Ti2Cu3Al (Cmmm, No. 65) / PET-OMat-S (machine-learned potential) (remark: without LO-TO splitting) / maximum zone-center phonon frequency (no LO-TO splitting): 311 1/cm
Ti4Ag7Au (I4mm, No. 107) / OFR2 / calculated Eg: 0.00 eV
ordered CdS0.6Te0.4 (Imm2, No. 44) / Stillinger-Weber (force field) / bulk elastic modulus: 52 GPa
Cs2RbNbOF5 (I4mm, No. 107) / PBEsol (remark: doubtful: the average over energy may be far from the value at the Fermi level itself, and can even change the other way) / N(E) within ~0.2 eV of EF: 0.547 states/eV per atom
Ba2SrPbSe4 (P2/m, No. 10), Sr_Ba^× defect (site 1 of 2), 32-atom cell, from the pure elements / r²SCAN+rVV10 (remark: doubtful: it includes the strain energy of another functional's geometry) / formation energy E_f: 0.09 eV
CdInGaO4 (Cm, No. 8), V_In^× defect (6-fold site), 28-atom cell / B1WC / calculated width of the largest electronic gap close to EF: 0.716 eV / calculated ε(lowest unoccupied) − ε(highest occupied): 0.000 eV / total spin moment per cell: 3 μ_B / maximum local spin moment: 0.552 μ_B
MgZn2O3 (Cc, No. 9), (010) surface plane, 9.6 Å film / MACE-MPA-0 (machine-learned potential) / surface formation energy: 1.13 J/m^2
Ge5Si2C (Pm), Sb substituting for Ge (site 3 of 5), 1 in 20 / r²SCAN+SOC / N(E) within ~0.4 eV of EF: 0.102 states/eV per atom
Hf2FeCu (Fm-3m, No. 225), (110) surface plane, 6.7 Å film / PBEsol / surface formation energy: 1.96 J/m^2
Bi2Se2ClI (P3m1) / DD-r²SCANH / calculated width of the largest electronic gap close to EF: 1.786 eV / calculated ε(lowest unoccupied) − ε(highest occupied): 1.786 eV
Ru2PO5 (I41/amd, No. 141) / r2SCAN / formation energy: -1.47 eV/atom
FeCo3Pd2 (P3m1), (11-20) surface, 7.8 Å film / vdW-DF2 / magnetization M: 1.43 Bohr magnetons per atom